Computed values

DFT (PBEsol) run on C54 TiSi2 (space group Fddd), ruthenium-vacancy pair (Ru_{Ti}–V_{Ti}), in the lowest form on its migration path (remark: a rival form or path lies close; not checked against measurements) finished: lowest principal value of the elastic dipole (positive if it expands the crystal) = -12.3 eV, middle principal value of the elastic dipole (positive if it expands the crystal) = -9.0 eV, highest principal value of the elastic dipole (positive if it expands the crystal) = -5.5 eV
RPBE run on WC-type TaN, silver substituting for tantalum (remark: not checked against measurements) finished: lowest principal value of the elastic dipole (positive if it expands the crystal) = -1.4 eV, middle principal value of the elastic dipole (positive if it expands the crystal) = 9.0 eV, highest principal value of the elastic dipole (positive if it expands the crystal) = 9.0 eV
DFT (r2SCAN) run on zinc-blende SiGe (space group F-43m), Ru on Si's site, an ordered alloy, in its lowest form at each charge (remark: the same atoms are lower as another defect; not checked against measurements) finished: lowest principal value of the elastic dipole (positive if it expands the crystal) (charge -1, Fermi level at the valence band top) = -2.6 eV, middle principal value of the elastic dipole (positive if it expands the crystal) (charge -1, Fermi level at the valence band top) = -2.2 eV, highest principal value of the elastic dipole (positive if it expands the crystal) (charge -1, Fermi level at the valence band top) = 4.6 eV
DFT (PBEsol) run on α-quartz SiO2, chromium in an interstitial position, in the lowest form on its migration path (remark: the supercell may bias an open shell's anisotropy; not checked against measurements) finished: lowest principal value of the elastic dipole (positive if it expands the crystal) (charge +2, Fermi level at the valence band top) = -2.7 eV, middle principal value of the elastic dipole (positive if it expands the crystal) (charge +2, Fermi level at the valence band top) = -1.0 eV, highest principal value of the elastic dipole (positive if it expands the crystal) (charge +2, Fermi level at the valence band top) = 3.7 eV
DFT (r2SCAN) run on Si, tantalum substitutional, in its lowest form at each charge finished: lowest principal value of the elastic dipole (positive if it expands the crystal) (charge 0) = 4.2 eV, middle principal value of the elastic dipole (positive if it expands the crystal) (charge 0) = 5.8 eV, highest principal value of the elastic dipole (positive if it expands the crystal) (charge 0) = 8.0 eV
DFT (r2SCAN) run on alpha-Al2O3 (space group R-3c), interstitial Co, in its lowest form at each charge (remark: not checked against measurements) finished: lowest principal value of the elastic dipole (positive if it expands the crystal) (charge +3, Fermi level at the valence band top) = 6.6 eV, middle principal value of the elastic dipole (positive if it expands the crystal) (charge +3, Fermi level at the valence band top) = 6.6 eV, highest principal value of the elastic dipole (positive if it expands the crystal) (charge +3, Fermi level at the valence band top) = 46.3 eV
DFT (r2SCAN) run on monoclinic ZrO2, magnesium-vacancy pair (Mg_{Zr}–V_{O}), in its lowest form at each charge (remark: not checked against measurements) finished: lowest principal value of the elastic dipole (positive if it expands the crystal) (charge -2, Fermi level at the valence band top) = -5.0 eV, middle principal value of the elastic dipole (positive if it expands the crystal) (charge -2, Fermi level at the valence band top) = -2.4 eV, highest principal value of the elastic dipole (positive if it expands the crystal) (charge -2, Fermi level at the valence band top) = 6.1 eV
DFT (r2SCAN) run on β-Si3N4 (space group P6_3/m), silver in an interstitial position, in its lowest form at each charge (remark: the supercell may bias an open shell's anisotropy; not checked against measurements) finished: lowest principal value of the elastic dipole (positive if it expands the crystal) (charge 0) = 4.0 eV, middle principal value of the elastic dipole (positive if it expands the crystal) (charge 0) = 9.9 eV, highest principal value of the elastic dipole (positive if it expands the crystal) (charge 0) = 9.9 eV